1. otherwise H-passivated Si(001)-2×1 surface, reaction SiH2Cl* → SiH* + HCl(g) (elimination from an adsorbed fragment; the group's Cl leaves with one of its own H atoms) at the two atoms of one dimer (Si-SiH2Cl and Si-H), 2.36 nm² supercell: r2SCAN+rVV10 ZPVE correction to the barrier height, referenced to the path's starting point -0.14 eV, zero-point correction to ΔE_rxn, to the separated products -0.11 eV
2. hydroxylated (101) face of α-cristobalite (SiO2) bearing 4.9 Q³ silanols per nm², etch step (*O)3SiH + HF(g) → (*O)3SiF + H2(g) (HF replacing H), cell area 1.63 nm²: r2SCAN+rVV10 ZPE correction to the activation energy from the adsorbed state -0.09 eV, zero-point energy correction to the TS energy with respect to the isolated reactants -0.01 eV, zero-point energy term in the adsorption energy of the pre-reaction complex 0.08 eV, ZPE(separated products) − ZPE(separated reactants) -0.14 eV